crystal & case & functional & remark & oxygen-17 quadrupolar coupling C_Q [MHz] \\
\hline
amorphous InGaZnO4 of low density (5.24 g/cm³) & O atom (bonded to 3 In and 1 Ga; 3.31 Å from the defect) at interstitial H (charge +1; as a hydroxyl; nearest metals In at 2.4 Å, In at 2.6 Å, Ga at 2.9 Å, Ga at 3.0 Å and Zn at 3.2 Å) & HSE06 on r2SCAN geometries & such values missed their lab check; a learned potential made the glass; the sign means little, as η is near 1 & 2.85 \\